Computed values

| formula | symmetry | functional | result |
|---|---|---|---|
| Ga3YCa | Cmcm | r2SCAN | d_NN(Ga–Ga) 2.42 Å; shortest Y–Ga distance 3.03 Å; shortest Ca–Ga distance 3.25 Å |
| MnS2O8 | R3 | r2SCAN+U | shortest S–O distance 1.41 Å; shortest Mn–O distance 1.86 Å |
| Zr3HfMgSc | P21/m | r2SCAN | d_NN(Mg–Mg) 3.02 Å; shortest Hf–Zr distance 3.07 Å; shortest Sc–Mg distance 3.17 Å |
| PdMg11Ca | C2/m | r2SCAN | shortest Mg–Pd distance 2.81 Å; d_NN(Mg–Mg) 2.86 Å; shortest Ca–Mg distance 3.56 Å |
| TaNbNi6 | Pmm2 | r2SCAN | d_NN(Ni–Ni) 2.49 Å; shortest Nb–Ni distance 2.53 Å; shortest Ta–Ni distance 2.53 Å |
| La6SiAs2Te3 | C2/m | r2SCAN+rVV10 | shortest La–Si distance 3.03 Å; shortest La–As distance 3.05 Å; shortest La–Te distance 3.27 Å |
| Au2Er | I4/mmm | r2SCAN | d_NN(Au–Au) 2.94 Å; shortest Er–Au distance 2.99 Å |
| BaPdAg2 | Cmcm | r2SCAN | shortest Pd–Ag distance 2.75 Å; shortest Ba–Pd distance 3.07 Å |
| Ag2ZrB2O6 | C2/m | r2SCAN | shortest B–O distance 1.36 Å; shortest Zr–O distance 2.06 Å; shortest Ag–O distance 2.55 Å |
| CdSe | P63/m | r2SCAN+rVV10 | shortest Cd–Se distance 2.59 Å |
| V7As4 | C2/m | r2SCAN | shortest V–As distance 2.43 Å |
| GaScLa | Cmcm | r2SCAN | shortest Sc–Ga distance 2.86 Å; shortest La–Ga distance 3.18 Å |
| IrMgP | Pnma | r2SCAN | shortest Ir–P distance 2.35 Å; shortest Mg–P distance 2.70 Å |
| NpTlK2Cl6 | P21/c | r2SCAN+rVV10 | shortest Np–Cl distance 2.73 Å; shortest K–Cl distance 3.10 Å; shortest Tl–Cl distance 3.10 Å |
| Li2Sr6Cd | Fmmm | r2SCAN | shortest Sr–Cd distance 3.54 Å; shortest Li–Sr distance 3.62 Å |
| Sr2ZnAl | P21/m | r2SCAN | shortest Zn–Al distance 2.55 Å; shortest Sr–Zn distance 3.27 Å |
| Nb4Ag2O11 | R3c | r2SCAN | shortest Nb–O distance 1.87 Å; shortest Ag–O distance 2.49 Å |
| AlPd2Y | R-3m | r2SCAN | shortest Pd–Al distance 2.61 Å; shortest Y–Pd distance 2.91 Å |
| WTl6O12 | R-3 | r2SCAN | shortest W–O distance 1.93 Å; shortest Tl–O distance 2.13 Å |
| C7H12ClNO3S | P-1 | r2SCAN+rVV10 | shortest H–O distance 0.98 Å; shortest H–N distance 1.03 Å; shortest C–H distance 1.08 Å; shortest C–O distance 1.22 Å; d_NN(C–C) 1.38 Å; shortest C–S distance 1.71 Å |
| Ca2Ni17 | R-3m | r2SCAN | d_NN(Ni–Ni) 2.33 Å; shortest Ca–Ni distance 2.93 Å |
| RuTlKBr6 | P-31c | r2SCAN+rVV10 | shortest Ru–Br distance 2.50 Å; shortest Tl–Br distance 2.87 Å; shortest K–Br distance 3.19 Å |
| Sr2LuReO6 | P-1 | r2SCAN | shortest Re–O distance 1.94 Å; shortest Lu–O distance 2.17 Å; shortest Sr–O distance 2.55 Å |
| Ni2Sc5Sb | I4/mcm | r2SCAN | d_NN(Ni–Ni) 2.66 Å; shortest Sc–Ni distance 2.67 Å; shortest Sc–Sb distance 3.04 Å |
| IrMnO4 | I41md | r2SCAN+U | shortest Mn–O distance 1.90 Å; shortest Ir–O distance 1.94 Å |
| GaLi4 | R-3m | r2SCAN | d_NN(Li–Li) 2.64 Å; shortest Li–Ga distance 2.74 Å |
| Zn2Au2Sr3Sb4 | P-3m1 | r2SCAN+rVV10 | shortest Au–Sb distance 2.68 Å; shortest Zn–Sb distance 2.76 Å; shortest Sr–Sb distance 3.36 Å |
| InMgScCa | F-43m | r2SCAN | shortest Ca–Mg distance 3.20 Å; shortest Sc–In distance 3.20 Å; shortest Sc–Mg distance 3.20 Å |
| CuInCr4Te8 | F-43m | r2SCAN+rVV10 | shortest Cu–Te distance 2.62 Å; shortest Cr–Te distance 2.73 Å; shortest In–Te distance 2.76 Å |
| InZn4Ag3Sr2 | P-4m2 | r2SCAN | shortest Ag–Zn distance 2.60 Å; shortest Zn–In distance 2.72 Å; shortest Sr–Zn distance 3.40 Å |
| Zn11CoSc | C2/m | r2SCAN | shortest Co–Zn distance 2.48 Å; d_NN(Zn–Zn) 2.50 Å; shortest Sc–Zn distance 3.01 Å |
| GaRh3Mg2 | P4/mmm | r2SCAN | shortest Rh–Ga distance 2.58 Å; shortest Mg–Rh distance 2.66 Å |